Computed values

We ran DFT (r2SCAN) on Ta2Pt2S6TeSe in Cm (remark: doubtful: it includes the strain energy of another functional's geometry) and found that its formation energy is -0.66 eV per atom. When UAgP2 in I4/mmm is calculated with DFT (r2SCAN) (remark: doubtful: it includes the strain energy of another functional's geometry), the formation energy is -0.59 eV per atom. When PtNiRu2Si2 in No. 123 is calculated with optB86b-vdW, the formation energy is -0.29 eV per atom. We ran r²SCAN+rVV10 on Cu4InSn2Sb in I4/mmm and found that its formation energy is 0.24 eV per atom. We ran DFT-LDA on PtSnZrTe6 in No. 8 (remark: doubtful: it includes the strain energy of another functional's geometry) and found that its formation energy is -0.36 eV per atom. When Ni3Zn3Ga2 in Pmmm is calculated with DFT-LDA (remark: doubtful: it includes the strain energy of another functional's geometry), the formation energy is -0.27 eV per atom. We ran PET-OMat-S (machine-learned potential) on Ni3CoFe in No. 63 and found that its formation energy is -0.05 eV per atom. When V2Si in No. 139 is calculated with vdW-DF-C09, the formation energy is -0.46 eV per atom. When Ag5ZrMg4 in No. 123 is calculated with WC, the formation energy is -0.22 eV per atom. We ran DFT (r2SCAN) on RuTaP in No. 62 and found that its formation energy is -0.83 eV per atom. When ordered GaSb0.5P0.5As in No. 156 is calculated with r²SCAN+D4 (remark: doubtful: it includes the strain energy of another functional's geometry), the formation energy is -0.17 eV per atom. When AlIn2N3 in No. 8 is calculated with SevenNet-0 (machine-learned potential), the formation energy is -0.37 eV per atom. When AlOsNbMg in No. 216 is calculated with hybrid DFT (HSE06), the formation energy is -0.44 eV per atom. When Ta4W2Mo3 in P-3m1 is calculated with SOGGA, the formation energy is -0.14 eV per atom. When CaAlSbS in R3m is calculated with DFT (PBEsol), the formation energy is -0.97 eV per atom. When ZrAg3 in P4/nmm is calculated with DFT (r2SCAN), the formation energy is -0.03 eV per atom.